Simulation summary

* orthorhombic YP<sub>5</sub>O<sub>14</sub>: r2SCAN m<sub>e</sub>*[010] 0.52 m₀, electron effective mass along [001] 0.58 m₀, electron effective mass along the a axis 0.60 m₀
* Sc<sub>3</sub>Al<sub>3</sub>C [Fd-3m, cubic]: r2SCAN DOS at E<sub>F</sub> 0.61 per eV per atom
* Cs<sub>2</sub>Nd<sub>2</sub>PaS<sub>6</sub> [C2/m, monoclinic]: r²SCAN+rVV10 net magnetisation without the 4f contribution 1 μB per formula unit, magnetic polarization J with 4f moments omitted 0.032 T
* Mn<sub>2</sub>(TeO<sub>3</sub>)Br<sub>2</sub> [P2<sub>1</sub>/m, monoclinic]: HSE06 calculated band gap E<sub>g</sub> 3.83 eV